First-principles data

Li2SrGa2 in I4/mmm, +1% biaxial strain in the (001) plane | GGA-PBEsol | DOS near E$_{F}$ (about ±0.2 eV): 0.311 states/eV per atom | total energy per atom referenced to zero strain: 0.657 meV/atom | average of the two in-plane principal stresses (tension taken as positive): 0.607 GPa
NbSi in Cmmm | GGA-PBE | lowest optical phonon frequency at Γ (imaginary shown as negative): -74.75 1/cm
CuTiN$_{2}$ in No. 194 | PET-OMat-S (machine-learned potential) | volume per atom: 10 A^3/atom
CdZn$_{3}$O$_{4}$ in No. 38 | GGA-PBE (remark: doubtful: the gap is so narrow that the bands may be inverted) | hole effective mass m$_{h}$* harmonically averaged over directions: 0.197 mₑ